## pyrochlore gadolinium ruthenate (100) surface, outermost layer half a layer of Gd2Ru2, subsurface O, from the bulk band edges
DFT-HSE06 results
ionization potential: 4.3 eV

## CaAgScS3 in P21/m, Ag vacancy
DFT-HSE06 results
remark: further charges may be stable
transition level above valence band (0/-1): 0.02 eV
transition level below conduction band (0/-1): 1.54 eV

## CaCuIn2 in Cmcm, (001) surface, ending in CaCu over In
DFT-r2SCAN results
work function: 2.7 eV

## Mg2NbN3 in C2/c, No. 15, C on the N site (C_N), site 8f at 0.16 0.43 0.07, in the growth that favours it most
r2SCAN with HSE06 band edges results
remark: further charges may be stable
formation energy with Fermi level at valence band top (charge 0): 2.30 eV
formation energy with Fermi level at valence band top (charge -1): 2.88 eV

## Ag2CdO4 in I41/a, Ag vacancy
r2SCAN with HSE06 band edges results
unpaired electrons (charge +3): 0.00
unpaired electrons (charge +2): 1
unpaired electrons (charge +1): 0.00
unpaired electrons (charge 0): 1
unpaired electrons (charge -1): 0.00

## CuIn3P2Te2 in P-4m2, Cu vacancy, in the growth that favours it most
r2SCAN+rVV10 with HSE06 band edges results
formation energy with Fermi level at valence band top (charge 0): 0.65 eV
formation energy with Fermi level at valence band top (charge -1): 0.69 eV

## CuBeGaSe3 in Cm, Cu on Ga's site
DFT-HSE06 results
remark: further charges may be stable
transition level above valence band (-1/-2): 0.82 eV
transition level below conduction band (-1/-2): 0.97 eV

## K6HgSe4 (11-20) surface in P63mc, No. 186, outermost layer K, subsurface KSe, from the bulk band edges
DFT-HSE06 results
ionization potential: 3.4 eV